* rutile HfO2 (space group P42/mnm): PBEsol c11 284.0 GPa, c12 201.7 GPa, c13 157.6 GPa, c44 106.1 GPa
* tetragonal ZrW4N5 (zirconium tungsten nitride) (space group #87): MACE-MPA-0 (machine-learned potential) c11 294.2 GPa, c12 387.2 GPa, c13 231.5 GPa, c33 614.3 GPa, c44 -13.53 GPa
* PO2 (space group Fm-3m): PET-MAD-S 1.6 (machine-learned potential) (remark: doubtful: the cell is unstable against strain in DFT) c11 603.2 GPa, c12 -1.59 GPa, c44 -15.90 GPa
* Pt (space group Fm-3m): GFN1-xTB (tight binding) c11 197.9 GPa, c12 190.9 GPa, c44 -22.97 GPa; vs observed: C11 347 GPa (fcc), C12 251 GPa (cubic, single crystal, 298 K), C44 76.5 GPa (fcc)
* Sc2BiAlO6 (space group P-6m2): SevenNet-l3i5 (machine-learned potential) c11 168.8 GPa, c12 193.6 GPa, c13 87.39 GPa, c33 193.8 GPa, c44 50.78 GPa
* Pb2HfTiO6 (space group P4mm): MACE-MPA-0 (machine-learned potential) c11 240.1 GPa, c12 75.09 GPa, c13 80.37 GPa, c33 104.1 GPa, c44 -125.8 GPa
* tetragonal SnWTe8 (tin tungsten telluride) (space group #89): PBE c11 45.85 GPa, c12 12.49 GPa, c13 0.84 GPa, c33 42.63 GPa, c44 0.21 GPa
* rhombohedral Zn4SnS3Se2 (space group #160): PET-MAD-S 1.6+D3(BJ) (machine-learned potential) c11 90.35 GPa, c12 41.36 GPa, c13 34.58 GPa, c33 114.0 GPa, c44 -18.93 GPa
* cubic lutetium monotelluride (space group #225), on the lattice of LuSe: PET-OMAD-S (machine-learned potential) c11 338.6 GPa, c12 37.95 GPa, c44 -32.12 GPa
* cubic CsNaSe (cesium sodium selenide) (space group #216): SCAN (remark: doubtful: the cell is unstable against strain in DFT) c11 27.43 GPa, c12 11.19 GPa, c44 -11.28 GPa
* tetragonal CaTa2Pb2 intermetallic (space group #129): MACE-MPA-0 (machine-learned potential) c11 62.32 GPa, c12 109.9 GPa, c13 61.69 GPa, c33 152.3 GPa, c44 42.11 GPa
* trigonal Hg2BiBr (mercury bismuth bromide) (space group #156): PET-OMAD-S (machine-learned potential) c11 30.87 GPa, c12 32.47 GPa, c13 38.02 GPa, c33 72.83 GPa, c44 3.29 GPa